First-principles data

Sn3PtS8 in R-3m, no. 166, S_Sn×, 24-atom supercell, referenced to the pure elements / MACE-MPA-0+D3(BJ) (machine-learned potential) / formation energy 3.0 eV
SnSSe in R3m, no. 160, Se_i×, 24-atom supercell, referenced to the pure elements / DFT-PBEsol / formation energy 0.9 eV
MgCd2Se3 in Cm, no. 8, Mg_i×, 24-atom supercell, referenced to the pure elements / r²SCAN+rVV10 / formation energy 1.4 eV
BaZn2Si2 in I4/mmm, no. 139, Si_Zn×, 25-atom supercell, referenced to the pure elements / SevenNet-l3i5 (machine-learned potential) / formation energy 0.6 eV
Cd5Zn2STe6 in P1, no. 1, V_Cd× (site 4 of 5), 28-atom supercell, referenced to the pure elements / DFT-PBEsol / formation energy 2.3 eV
HgNO3I in Pnma, no. 62, Li_i×, 48-atom supercell, referenced to the pure elements / r²SCAN+D3(BJ) (remark: doubtful: a missing or small moment may come from starting with too little spin, or none) / formation energy -1.5 eV
In6Al2P7Sb in R3m, no. 160, Sb_In× (site 4 of 6), 48-atom supercell, referenced to the pure elements / DFT-r2SCAN / formation energy 1.5 eV
Mg3Y3PtGa2 in P31m, neutral Y-on-Mg antisite, 27-atom cell, from the pure elements / PET-OMat-S (machine-learned potential) / formation energy 0.2 eV
ordered Ge1.5Si1.5C in Pmm2, no. 25, V_Si× (site 2 of 3), 32-atom supercell, referenced to the pure elements / BLYP (remark: doubtful: it includes the strain energy of another functional's geometry) / formation energy -0.5 eV
Mg3Y3AgCuZn in P-6, neutral Cu-on-Mg antisite, 27-atom cell, from the pure elements / DFT-PBEsol / formation energy 0.4 eV
Pt2Pd3 in I4/mmm, no. 139, V_Pt×, palladium-rich, 25 atoms/cell / DFT-r2SCAN / formation energy 1.1 eV
Mg4Au2Zn in R-3m, no. 166, V_Au×, 28-atom supercell, referenced to the pure elements / SevenNet-l3i5 (machine-learned potential) / formation energy 1.9 eV
Ti3Pt3GeSi2 in Imm2, no. 44, V_Ge×, 36-atom supercell, referenced to the pure elements / DFT-PBEsol / formation energy 4.2 eV
LaNiGa in P63/mmc, no. 194, V_Ga×, 24-atom supercell, referenced to the pure elements / r²SCAN+rVV10 / formation energy 1.9 eV
CsY2F7 in Cmmm, no. 65, V_F× (site 3 of 3), 40-atom supercell, referenced to the pure elements / SevenNet-l3i5 (machine-learned potential) / formation energy 4.4 eV
Au8Al in C2/m, neutral Au vacancy (site 1 of 3), 27-atom cell, Au-rich / DFT-PBEsol / formation energy 0.5 eV
GeSi11 in R3, no. 146, V_Si× (site 3 of 7), silicon-rich, 48 atoms/cell / DFT-r2SCAN / formation energy 3.9 eV
ScIn3S6 in P21/m, no. 11, V_In× (site 2 of 3), 40-atom supercell, referenced to the pure elements / BEEF-vdW (remark: doubtful: it includes the strain energy of another functional's geometry) / formation energy 2.5 eV
Mg3Y3PdCuGa in P3, no. 143, N_i×, 27-atom supercell, referenced to the pure elements / MACE-MPA-0 (machine-learned potential) / formation energy -1.6 eV
ZrCu2Sn in P63/mmc, no. 194, H_i×, 32-atom supercell, referenced to the pure elements / SOGGA (remark: doubtful: it includes the strain energy of another functional's geometry) / formation energy 0.5 eV
La2YGaN in P4/mmm, no. 123, V_N×, 30-atom supercell, referenced to the pure elements / PET-MAD-S 1.6 (machine-learned potential) / formation energy 4.1 eV
ordered Ba0.5Sr0.125Ca0.375 in P4/mmm, no. 123, Sr_i×, 32-atom supercell, referenced to the pure elements / PET-OMat-S (machine-learned potential) / formation energy 1.5 eV
Cd5ZnSe3Te3 in P3m1, no. 156, Se_Te× (site 1 of 3), 36-atom supercell, referenced to the pure elements / PBEsol+D3 (remark: doubtful: it includes the strain energy of another functional's geometry) / formation energy -0.5 eV
Ca2Pd4AlGe3 in P-4m2, no. 115, Pd_i×, 30-atom supercell, referenced to the pure elements / DFT-PBEsol / formation energy 0.8 eV